Simulation summary

## Sc3PbC (space group #221)
r2SCAN results
rms displacement along one axis at 0 K (Sc): 0.044 Å
rms displacement along one axis at 0 K (Pb): 0.032 Å
rms displacement along one axis at 0 K (C): 0.055 Å

## Li4Ba3As4 (space group #71)
r2SCAN results
rms displacement along one axis at 0 K (Li): 0.097 Å
rms displacement along one axis at 0 K (Ba): 0.041 Å
rms displacement along one axis at 0 K (As): 0.046 Å

## calcium peroxide (CaO2) (space group #15)
r2SCAN results
rms displacement along one axis at 0 K (Ca): 0.046 Å
rms displacement along one axis at 0 K (O): 0.060 Å

## CsIn3 (space group I-4m2)
r2SCAN results
rms displacement along one axis at 0 K (Cs): 0.054 Å
rms displacement along one axis at 0 K (In): 0.046 Å

## Er2SiO4Se (space group #57)
r2SCAN results
rms displacement along one axis at 0 K (Er): 0.032 Å
rms displacement along one axis at 0 K (Si): 0.039 Å
rms displacement along one axis at 0 K (O): 0.053 Å
rms displacement along one axis at 0 K (Se): 0.041 Å

## Y2MoO5 (space group #62)
r²SCAN+U results
rms displacement along one axis at 0 K (Y): 0.033 Å
rms displacement along one axis at 0 K (Mo): 0.029 Å
rms displacement along one axis at 0 K (O): 0.053 Å

## Ba2ScO3F (space group #107)
r2SCAN results
rms displacement along one axis at 0 K (Ba): 0.036 Å
rms displacement along one axis at 0 K (Sc): 0.040 Å
rms displacement along one axis at 0 K (O): 0.063 Å
rms displacement along one axis at 0 K (F): 0.072 Å

## CsNdS2 (space group #166)
r²SCAN+rVV10 results
rms displacement along one axis at 0 K (Cs): 0.047 Å
rms displacement along one axis at 0 K (Nd): 0.036 Å
rms displacement along one axis at 0 K (S): 0.053 Å

## zirconium carbosulfide MAX phase
r2SCAN results
rms displacement along one axis at 0 K (Zr): 0.032 Å
rms displacement along one axis at 0 K (C): 0.053 Å
rms displacement along one axis at 0 K (S): 0.044 Å

## Ni2VAl (space group Fm-3m)
r2SCAN results
rms displacement along one axis at 0 K (Ni): 0.052 Å
rms displacement along one axis at 0 K (V): 0.041 Å
rms displacement along one axis at 0 K (Al): 0.050 Å

## Nd3UO6Cl3 (space group P63/m)
r2SCAN results
rms displacement along one axis at 0 K (Nd): 0.034 Å
rms displacement along one axis at 0 K (U): 0.027 Å
rms displacement along one axis at 0 K (O): 0.057 Å
rms displacement along one axis at 0 K (Cl): 0.056 Å

## AlB2-type chromium diboride
r2SCAN results
rms displacement along one axis at 0 K (Cr): 0.038 Å
rms displacement along one axis at 0 K (B): 0.052 Å